Simulation summary

BaMg3La2 [P4/mmm, No. 123], -4.5% strain applied along the [110] axis by PBEsol → lowest zone-center optical phonon frequency (negative if imaginary) 58.07 cm⁻¹
FrLuTe2 [P63/mmc] by PET-MAD-S 1.6 (machine-learned potential) → ΔHf -1.51 eV/atom
Sr2TaNO3 [Cmcm, No. 63] by r²SCAN+rVV10 (remark: doubtful) → conduction-band effective mass 0.31 mₑ
Na2InScSeS3 [Pm, No. 6] by AM05 → atomic volume 21.4 A^3/atom